Calculated properties

With optB88-vdW//rev-vdW-DF2, we obtain for the reaction RhF* → Rh* + F* on Rh(111) precovered with 9.9 AlF per nm² (periodic surface cell of 1.01 square nanometres) (remark: this method puts whole depositions too far uphill; the layer rearranges into a higher form than its reference, and a lower one may exist; an adsorbed state may be short-lived) a reaction energy with each species adsorbed separately of 0.73 eV.
Calculations on SiMe3(OEt) adsorbed on hydroxylated monoclinic HfO2(-111), with 2.3 terminal OH and 2.3 bridging OH per nm² (associative (non-dissociative) adsorption at 0.76 nm⁻²) with r²SCAN+rVV10 yield an E_def,surf of 0.26 eV, an E_def(adsorbate) of 0.30 eV, an interaction energy between the deformed adsorbate and the deformed surface of -1.85 eV and a nonlocal dispersion component of E_ads of -0.59 eV.
Calculations on the gas-phase reaction Sr(OMe)2 → SrH(OMe) + HCHO with ωB97M(2)//PBE0-D3(BJ) (remark: not checked against measurements) yield an enthalpy of reaction at 298 K of 244.4 kJ mol⁻¹.
With RPA+rSE@PBEsol//r²SCAN+rVV10, we obtain for H2O adsorbed on α-quartz SiO2(0001) with 9.7 F per nm² (coverage 0.70 per nm², intact) (remark: not checked against measurements) a binding energy to the surface (negative if bound) of -0.31 eV.
With RPBE//r²SCAN+rVV10, we obtain for gaseous GaF2(C2H5) (remark: only r2SCAN+rVV10 has a lab check's verdict) an energy of dimerization per dimer, negative for a bound dimer of -1.12 eV.
Calculations on the reaction SiF4* → SiF3* + F* on Si-terminated NbSi2(10-12) with RPBE//rev-vdW-DF2 (remark: not checked against measurements) yield a reaction energy with each species adsorbed separately of 0.02 eV.
Calculations on the model's only Hf atom bonded to six O in the orthorhombic Hf0.5Zr0.5O2 in a stack of o-phase Hf0.5Zr0.5O2(100) on an amorphous Al2O3 layer with PBEsol on HSE06 geometries (remark: atoms' shifts narrowly missed their lab check; one small model of the interface; the alloy is an ordered stand-in; the frozen core made Hf's shifts 21% too large in test molecules) yield an initial-state Hf 4f binding-energy shift (relative to the mean line inside the orthorhombic Hf0.5Zr0.5O2) of -0.24 eV.
With LAK on r²SCAN geometries, we obtain for an O atom (bonded to 3 In and 1 Zn at 1.91 to 2.17 Å) in amorphous indium gallium zinc oxide with an atomic ratio of In:Ga:Zn = 5:1:3 (pristine, quenched model 1) (remark: such values missed their lab check; a learned potential made the glass) a C_Q(¹⁷O) of -2.31 MHz.